Simulation summary

DFT (r2SCAN) gives Ti2AlC MAX phase in P63/mmc a theoretical density of 4.04 g/cm3, a decomposition energy (negative if stable) of -12 meV/atom, a cohesive energy (E_coh) of 5.93 eV atom⁻¹ and an electronic density of states at the Fermi level N(EF) of 0.31 per eV per atom. In the lab, it shows a density of 4.1 g/cm³ (211 MAX phase).

r2SCAN+rVV10 gives Bi4S2Se in R-3m a compression modulus of 39 GPa.